Relaxed structures from a DFT study of Ga on Si's site at the perfect screw dislocation in Si (Fd-3m)

They can include metastable forms and reference structures, such as a clean host or a free molecule. Learned potentials proposed many of the starting structures, and made any amorphous part.

The defect in the dipole's cell (GaSi575, charge -1), relaxed in r2SCAN:
576
Lattice="20.3435 -18.8596 1.9249 19.8426 18.8596 -1.9245 0 0 15.3992" pbc="T T T"
Si 28.891 9.812 -0.953
Si 13.284 8.966 -0.692
Si 26.655 9.072 -0.731
Si 13.28 6.61 -0.627
Si 15.503 9.774 -0.552
Si 24.411 13.01 -0.572
Si 17.763 5.876 -0.46
Si 24.44 5.925 -0.528
Si 19.973 9.04 -0.491
Si 22.194 9.845 -0.533
Si 15.501 12.133 -0.521
Si 22.187 12.204 -0.482
Si 19.982 6.683 -0.448
Si 17.72 12.935 -0.444
Si 17.792 3.522 -0.32
Si 17.698 15.291 -0.314
Si 19.91 16.105 -0.29
Si 13.57 -0.454 0.048
Si 15.734 0.362 -0.03
Si 39.058 0.385 0.008
Si 19.85 18.458 -0.045
Si 5.596 0.441 0.081
Si 28.766 0.544 0.333
Si 24.652 -3.502 0.395
Si 13.504 -2.813 0.359
Si 5.487 2.786 0.358
Si 34.531 3.485 0.395
Si 26.871 -2.688 0.531
Si 32.326 2.658 0.524
Si 11.319 -3.704 0.643
Si 7.718 3.509 0.607
Si 11.307 -6.023 0.719
Si 7.711 5.884 0.703
Si 29.145 -6.669 0.834
Si 30.014 6.667 0.849
Si 30.021 9.026 0.923
Si 9.055 -6.688 1.045
Si 9.926 6.653 1.049
Si 9.927 9.017 0.969
Si 31.364 -5.907 1.189
Si 27.76 6.012 1.182
Si 12.164 9.755 1.194
Si 25.546 9.85 1.242
Si 31.348 -3.539 1.262
Si 12.205 2.677 1.349
Si 27.75 3.696 1.255
Si 14.41 5.843 1.345
Si 25.544 12.214 1.302
Si 6.763 -2.665 1.379
Si 16.633 6.645 1.44
Si 23.324 6.708 1.407
Si 16.625 9.002 1.389
Si 23.318 9.065 1.375
Si 18.846 9.807 1.433
Si 14.379 12.915 1.393
Si 4.544 -3.487 1.501
Si 33.576 -2.795 1.526
Si 25.567 2.795 1.535
Si 14.426 3.485 1.492
Si 21.104 5.903 1.484
Si 18.837 12.163 1.475
Si 21.055 12.969 1.466
Si 10.286 -0.551 1.602
Si 18.916 2.735 1.639
Si 21.127 3.547 1.616
Si 21.028 15.323 1.605
Si 33.494 -0.445 1.807
Si 25.481 0.434 1.845
Si 23.322 -0.38 1.925
Si 2.197 0.417 1.906
Si 12.405 0.353 1.882
Si 18.987 0.384 1.903
Si 35.711 0.358 1.921
Si 16.781 -0.433 1.954
Si 6.677 -0.339 2.027
Si 19.157 -16.122 2.18
Si 21.368 -15.306 2.202
Si 21.28 -3.539 2.209
Si 16.832 -2.786 2.185
Si 21.348 -12.95 2.332
Si 19.09 -6.699 2.338
Si 21.308 -5.893 2.348
Si 14.62 -3.59 2.29
Si 23.49 -2.723 2.253
Si 35.659 2.704 2.266
Si 4.362 3.576 2.284
Si 16.886 -12.214 2.373
Si 23.567 -12.147 2.407
Si 16.879 -9.858 2.424
Si 23.568 -9.788 2.439
Si 19.099 -9.054 2.381
Si 14.632 -5.945 2.42
Si 14.667 -13.017 2.467
Si 25.793 -6.624 2.511
Si 10.154 -2.774 2.511
Si 12.413 -9.092 2.624
Si 25.787 -8.98 2.576
Si 12.417 -6.744 2.631
Si 28.041 -3.487 2.576
Si 31.157 3.487 2.558
Si 28.03 -5.856 2.698
Si 8.814 2.867 2.654
Si 31.151 5.848 2.701
Si 28.781 0.579 2.817
Si 8.711 0.561 2.93
Si 28.892 9.829 2.903
Si 7.934 -5.868 3.037
Si 11.06 5.849 3.042
Si 32.511 -6.756 3.107
Si 28.905 2.882 3.097
Si 26.659 9.08 3.15
Si 7.946 -3.498 3.155
Si 30.252 -2.766 3.208
Si 11.062 3.482 3.182
Si 13.286 6.631 3.231
Si 26.657 6.726 3.163
Si 13.28 8.992 3.166
Si 24.437 5.934 3.332
Si 15.505 9.781 3.299
Si 22.192 9.839 3.315
Si 15.497 12.138 3.329
Si 24.408 13 3.266
Si 34.707 -3.587 3.441
Si 17.757 5.869 3.388
Si 19.977 6.677 3.398
Si 19.97 9.034 3.356
Si 22.186 12.196 3.364
Si 17.716 12.941 3.408
Si 3.394 -2.717 3.483
Si 15.565 2.696 3.474
Si 17.78 3.512 3.526
Si 24.453 3.578 3.456
Si 17.692 15.298 3.54
Si 36.922 -2.784 3.552
Si 22.242 2.769 3.565
Si 19.905 16.108 3.565
Si 26.756 -0.332 3.718
Si 3.243 -0.377 3.82
Si 36.885 -0.43 3.789
Si 15.605 0.354 3.829
Si 22.278 0.418 3.835
Si 39.089 0.385 3.839
Si 19.839 18.458 3.832
Si 13.38 -0.461 3.93
Si 20.093 -0.402 3.861
Si 5.408 0.437 3.898
Si 32.501 0.356 3.851
Si 22.495 -16.093 4.1
Si 18.032 -15.344 4.141
Si 17.951 -3.57 4.126
Si 20.162 -2.754 4.104
Si 30.374 -0.541 4.124
Si 24.638 -3.483 4.241
Si 13.49 -2.805 4.208
Si 5.474 2.796 4.209
Si 18.009 -12.987 4.277
Si 24.689 -12.93 4.335
Si 20.229 -12.179 4.268
Si 20.223 -9.821 4.308
Si 22.445 -9.016 4.35
Si 15.756 -6.727 4.333
Si 22.441 -6.656 4.298
Si 17.973 -5.925 4.257
Si 34.519 3.486 4.252
Si 13.539 -12.241 4.437
Si 15.758 -9.083 4.365
Si 24.663 -5.847 4.392
Si 26.857 -2.661 4.356
Si 32.297 2.679 4.392
Si 26.912 -12.148 4.505
Si 13.539 -9.889 4.503
Si 26.913 -9.792 4.517
Si 11.258 -3.527 4.458
Si 7.659 3.686 4.493
Si 11.266 -5.902 4.556
Si 7.671 6.005 4.568
Si 29.149 -6.681 4.688
Si 30.018 6.654 4.692
Si 29.142 -9.04 4.763
Si 9.931 9.027 4.82
Si 30.018 9.016 4.768
Si 9.05 -6.668 4.904
Si 9.924 6.668 4.893
Si 31.402 -6.017 5.013
Si 27.798 5.896 5.04
Si 31.409 -3.696 5.081
Si 27.807 3.526 5.133
Si 12.161 9.776 5.065
Si 25.529 9.878 5.093
Si 6.773 -2.696 5.199
Si 12.215 2.647 5.227
Si 14.411 5.828 5.193
Si 16.626 9 5.238
Si 23.311 9.069 5.227
Si 25.529 12.23 5.158
Si 4.551 -3.503 5.338
Si 14.435 3.466 5.346
Si 21.096 5.908 5.334
Si 16.632 6.64 5.29
Si 23.313 6.712 5.26
Si 18.849 9.806 5.281
Si 18.842 12.164 5.322
Si 14.382 12.915 5.251
Si 21.063 12.972 5.314
Si 33.596 -2.81 5.375
Si 25.577 2.79 5.382
Si 8.692 0.532 5.451
Si 18.906 2.736 5.486
Si 21.117 3.553 5.465
Si 21.039 15.329 5.451
Si 33.658 -0.45 5.69
Si 6.573 -0.372 5.732
Si 18.962 0.384 5.733
Si 25.674 0.443 5.659
Si 16.775 -0.436 5.759
Si 23.453 -0.371 5.76
Si 2.201 0.415 5.807
Si 35.827 0.359 5.768
Si 12.302 0.322 5.877
Si 19.168 -16.124 6.026
Si 21.379 -15.314 6.048
Si 16.824 -2.786 6.027
Si 14.614 -3.596 6.135
Si 21.289 -3.529 6.062
Si 23.505 -2.714 6.113
Si 35.674 2.7 6.108
Si 4.359 3.575 6.14
Si 21.355 -12.957 6.181
Si 16.883 -12.213 6.226
Si 19.1 -9.051 6.233
Si 19.094 -6.694 6.192
Si 21.314 -5.886 6.2
Si 14.661 -13.016 6.326
Si 23.574 -12.153 6.257
Si 16.878 -9.856 6.276
Si 23.568 -9.797 6.289
Si 14.631 -5.95 6.261
Si 12.407 -9.09 6.446
Si 25.794 -9.013 6.42
Si 12.408 -6.733 6.433
Si 25.789 -6.65 6.355
Si 28.009 -3.496 6.401
Si 8.823 2.755 6.36
Si 31.123 3.479 6.437
Si 28.013 -5.864 6.542
Si 10.164 -2.883 6.505
Si 30.356 -0.575 6.646
Si 31.133 5.849 6.557
Si 28.89 9.816 6.748
Si 10.267 -0.578 6.781
Si 7.917 -5.862 6.896
Si 30.258 -2.883 6.925
Si 11.043 5.846 6.885
Si 32.503 -6.729 6.999
Si 7.916 -3.497 7.034
Si 11.03 3.478 7.004
Si 26.651 6.731 6.966
Si 13.286 8.962 7.006
Si 26.654 9.078 6.972
Si 28.909 2.764 7.071
Si 13.281 6.607 7.072
Si 15.504 9.774 7.147
Si 24.411 13.011 7.129
Si 17.763 5.876 7.241
Si 24.437 5.929 7.172
Si 19.972 9.041 7.209
Si 22.194 9.846 7.168
Si 15.501 12.133 7.18
Si 22.187 12.205 7.218
Si 34.707 -3.59 7.302
Si 3.414 -2.72 7.326
Si 15.581 2.704 7.334
Si 24.45 3.573 7.302
Si 19.981 6.684 7.253
Si 17.72 12.934 7.256
Si 36.918 -2.783 7.411
Si 22.238 2.768 7.405
Si 17.791 3.522 7.382
Si 17.698 15.29 7.388
Si 19.91 16.105 7.409
Si 32.392 0.318 7.566
Si 22.284 0.414 7.637
Si 13.569 -0.454 7.75
Si 3.375 -0.376 7.68
Si 20.078 -0.403 7.686
Si 26.657 -0.37 7.698
Si 36.876 -0.433 7.681
Si 15.733 0.363 7.673
Si 39.065 0.385 7.707
Si 19.853 18.457 7.654
Si 5.599 0.441 7.78
Si 22.491 -16.091 7.962
Si 18.041 -15.34 7.985
Si 17.943 -3.566 7.973
Si 20.154 -2.754 7.95
Si 28.774 0.54 7.963
Si 18.013 -12.986 8.124
Si 20.231 -12.18 8.113
Si 22.44 -6.662 8.148
Si 17.966 -5.922 8.106
Si 24.646 -3.502 8.093
Si 13.504 -2.813 8.06
Si 5.488 2.786 8.057
Si 34.522 3.466 8.091
Si 24.691 -12.929 8.194
Si 20.224 -9.824 8.156
Si 15.751 -9.084 8.216
Si 22.445 -9.019 8.198
Si 15.746 -6.726 8.184
Si 24.662 -5.861 8.24
Si 26.867 -2.694 8.236
Si 32.302 2.644 8.215
Si 13.524 -12.233 8.29
Si 11.319 -3.703 8.344
Si 7.719 3.509 8.306
Si 26.906 -12.128 8.403
Si 13.523 -9.868 8.35
Si 26.91 -9.777 8.395
Si 11.306 -6.021 8.42
Si 7.712 5.884 8.402
Si 29.146 -6.669 8.535
Si 29.146 -9.033 8.615
Si 30.015 6.667 8.55
Si 30.021 9.027 8.623
Si 9.054 -6.686 8.746
Si 9.926 6.653 8.748
Si 9.926 9.017 8.668
Si 31.363 -5.904 8.876
Si 27.754 3.684 8.95
Si 27.762 6.003 8.874
Si 12.164 9.756 8.886
Si 25.545 9.851 8.945
Si 31.35 -3.533 8.97
Si 12.204 2.678 9.05
Si 14.41 5.844 9.046
Si 25.544 12.215 9.004
Si 6.763 -2.664 9.079
Si 16.632 6.646 9.14
Si 23.324 6.708 9.109
Si 16.624 9.003 9.09
Si 23.317 9.066 9.076
Si 18.845 9.808 9.133
Si 14.377 12.917 9.092
Si 4.544 -3.486 9.202
Si 33.582 -2.801 9.228
Si 25.567 2.793 9.231
Si 14.425 3.486 9.193
Si 21.104 5.904 9.185
Si 18.836 12.163 9.176
Si 21.054 12.969 9.167
Si 10.285 -0.55 9.303
Si 18.916 2.735 9.34
Si 21.128 3.547 9.319
Si 21.027 15.323 9.306
Si 33.478 -0.456 9.514
Si 25.503 0.433 9.542
Si 23.337 -0.381 9.617
Si 2.199 0.416 9.606
Si 12.404 0.353 9.583
Si 18.988 0.385 9.606
Si 35.702 0.355 9.607
Si 16.782 -0.433 9.655
Si 6.677 -0.339 9.728
Si 19.158 -16.123 9.881
Si 21.369 -15.306 9.902
Si 21.282 -3.539 9.908
Si 16.832 -2.786 9.886
Si 21.348 -12.951 10.032
Si 19.089 -6.701 10.037
Si 21.308 -5.894 10.048
Si 14.62 -3.591 9.99
Si 23.493 -2.723 9.955
Si 35.653 2.699 9.967
Si 4.362 3.575 9.984
Si 16.879 -12.223 10.073
Si 23.566 -12.148 10.107
Si 16.875 -9.865 10.124
Si 23.567 -9.79 10.139
Si 19.096 -9.058 10.081
Si 14.632 -5.946 10.12
Si 14.656 -13.03 10.165
Si 25.793 -6.627 10.211
Si 10.154 -2.774 10.212
Si 12.413 -9.093 10.324
Si 25.786 -8.983 10.276
Si 12.417 -6.744 10.331
Si 28.046 -3.493 10.278
Si 31.153 3.475 10.264
Si 28.029 -5.861 10.399
Si 8.814 2.868 10.354
Si 31.151 5.841 10.399
Si 28.817 0.551 10.465
Si 8.711 0.562 10.631
Si 28.893 9.826 10.604
Si 7.934 -5.867 10.738
Si 11.059 5.85 10.742
Si 32.51 -6.756 10.8
Si 28.907 2.853 10.785
Si 26.662 9.071 10.848
Si 7.946 -3.498 10.855
Si 30.255 -2.762 10.905
Si 11.062 3.484 10.882
Si 13.284 6.635 10.93
Si 26.664 6.714 10.863
Si 13.277 8.997 10.865
Si 24.44 5.93 11.031
Si 15.503 9.783 10.998
Si 22.191 9.839 11.015
Si 15.494 12.14 11.029
Si 24.407 13 10.967
Si 17.757 5.869 11.088
Si 19.977 6.677 11.099
Si 19.969 9.034 11.056
Si 22.185 12.196 11.065
Si 17.713 12.943 11.108
Si 34.702 -3.585 11.153
Si 3.393 -2.717 11.184
Si 15.565 2.697 11.174
Si 17.781 3.512 11.226
Si 24.459 3.575 11.157
Si 17.689 15.299 11.241
Si 36.919 -2.785 11.251
Si 22.248 2.766 11.264
Si 19.902 16.108 11.264
Si 26.785 -0.338 11.406
Si 3.242 -0.377 11.521
Si 36.876 -0.431 11.483
Si 15.606 0.355 11.529
Si 22.295 0.416 11.533
Si 39.082 0.383 11.533
Si 19.831 18.459 11.53
Si 13.381 -0.46 11.63
Si 20.105 -0.402 11.559
Si 32.48 0.339 11.552
Si 5.407 0.437 11.599
Si 22.495 -16.094 11.8
Si 18.028 -15.348 11.839
Si 17.954 -3.571 11.826
Si 20.165 -2.755 11.804
Si 30.354 -0.553 11.814
Si 24.647 -3.485 11.94
Si 13.49 -2.805 11.908
Si 5.473 2.795 11.909
Si 18.005 -12.991 11.977
Si 24.688 -12.932 12.034
Si 20.226 -12.182 11.967
Si 20.221 -9.824 12.008
Si 22.443 -9.018 12.049
Si 15.756 -6.729 12.032
Si 22.441 -6.658 11.997
Si 17.974 -5.926 11.956
Si 34.511 3.478 11.954
Si 13.537 -12.247 12.138
Si 15.757 -9.086 12.065
Si 24.663 -5.849 12.092
Si 26.869 -2.667 12.062
Si 32.291 2.663 12.098
Si 26.911 -12.15 12.205
Si 13.538 -9.893 12.202
Si 26.912 -9.795 12.217
Si 11.258 -3.528 12.158
Si 7.658 3.686 12.194
Si 11.266 -5.903 12.255
Si 7.671 6.005 12.268
Si 29.148 -6.683 12.39
Si 30.021 6.646 12.393
Si 29.14 -9.041 12.462
Si 9.93 9.028 12.52
Si 30.019 9.01 12.467
Si 9.05 -6.67 12.603
Si 9.923 6.669 12.594
Si 31.404 -6.022 12.704
Si 27.806 5.876 12.738
Si 31.403 -3.708 12.783
Si 27.819 3.5 12.84
Si 12.159 9.78 12.766
Si 25.531 9.872 12.791
Si 6.772 -2.696 12.9
Si 12.214 2.648 12.927
Si 14.409 5.831 12.893
Si 16.625 9.001 12.937
Si 23.312 9.066 12.926
Si 25.53 12.226 12.856
Si 4.55 -3.502 13.039
Si 14.434 3.469 13.046
Si 21.098 5.906 13.033
Si 16.631 6.641 12.99
Si 23.316 6.709 12.959
Si 18.848 9.807 12.981
Si 18.84 12.164 13.021
Si 14.378 12.918 12.951
Si 21.061 12.972 13.013
Si 33.583 -2.8 13.082
Si 25.584 2.783 13.083
Si 8.691 0.532 13.152
Si 18.909 2.736 13.184
Si 21.12 3.551 13.164
Si 21.037 15.329 13.15
Si 6.572 -0.372 13.432
Si 33.644 -0.437 13.407
Si 18.969 0.384 13.429
Si 25.703 0.439 13.358
Si 16.779 -0.436 13.457
Si 23.475 -0.373 13.459
Si 2.195 0.415 13.506
Si 35.818 0.357 13.462
Si 12.301 0.323 13.576
Si 19.164 -16.127 13.725
Si 21.375 -15.317 13.747
Si 16.826 -2.786 13.725
Si 14.615 -3.596 13.834
Si 21.295 -3.529 13.762
Si 23.512 -2.716 13.812
Si 35.672 2.699 13.81
Si 4.357 3.574 13.84
Si 21.352 -12.961 13.88
Si 16.88 -12.216 13.926
Si 19.099 -9.052 13.933
Si 19.095 -6.695 13.891
Si 21.315 -5.886 13.9
Si 14.658 -13.023 14.027
Si 23.57 -12.158 13.956
Si 16.877 -9.858 13.976
Si 23.563 -9.803 13.988
Si 14.631 -5.951 13.96
Si 12.407 -9.093 14.146
Si 25.788 -9.022 14.119
Si 12.408 -6.735 14.132
Si 25.782 -6.664 14.054
Si 28.013 -3.518 14.105
Si 8.822 2.755 14.06
Si 31.12 3.466 14.148
Si 28 -5.876 14.241
Si 10.164 -2.884 14.204
Si 31.134 5.837 14.259
Ga 30.343 -0.578 14.36
Si 10.267 -0.578 14.48
Si 7.917 -5.864 14.595
Si 30.251 -2.92 14.622
Si 11.043 5.846 14.584
Si 32.499 -6.725 14.7
Si 7.916 -3.498 14.733
Si 11.03 3.478 14.704
Si 26.655 6.723 14.662
Si 28.905 2.753 14.8
Si 34.702 -3.587 15
Si 3.413 -2.719 15.025
Si 15.582 2.704 15.032
Si 24.454 3.569 15.001
Si 36.914 -2.782 15.112
Si 22.241 2.766 15.104
Si 32.401 0.343 15.297
Si 22.29 0.412 15.332
Si 3.372 -0.376 15.379
Si 20.083 -0.403 15.383
Si 26.661 -0.358 15.421
Si 36.868 -0.431 15.379
Si 20.156 -2.754 15.648
Si 22.489 -16.091 15.661
Si 18.038 -15.341 15.684
Si 17.945 -3.565 15.671
Si 18.014 -12.986 15.824
Si 20.231 -12.18 15.812
Si 22.44 -6.662 15.848
Si 17.966 -5.922 15.805
Si 24.69 -12.93 15.894
Si 20.224 -9.824 15.855
Si 15.751 -9.084 15.916
Si 22.444 -9.019 15.897
Si 15.747 -6.726 15.883
Si 24.662 -5.861 15.938
Si 13.523 -12.235 15.991
Si 13.523 -9.87 16.05
Si 26.905 -12.129 16.104
Si 26.909 -9.779 16.095
Si 29.145 -9.032 16.316
